DFT results

| Crystal | Case | Method | Remark | Areal density of contacts from the film's O to the electrode's Fe [per nm²] | Shortest length of contacts from the film's O to the electrode's Fe [Å] | Mean length of contacts from the film's O to the electrode's Fe [Å] | Areal density of contacts from the film's Ba to the electrode's Fe [per nm²] | Shortest length of contacts from the film's Ba to the electrode's Fe [Å] | Mean length of contacts from the film's Ba to the electrode's Fe [Å] |
|---|---|---|---|---|---|---|---|---|---|
| a shorted capacitor of tetragonal (P4mm) BaTiO3 (001) between Fe(001) electrodes | 17 cation planes thick, ending in BaO, bcc Fe strained to fit the film, abrupt single-domain model, at the interface that the polarization points away from | r2SCAN+rVV10 | not checked against measurements | 6.4 | 1.93 | 1.93 | 31.8 | 2.76 | 3.42 |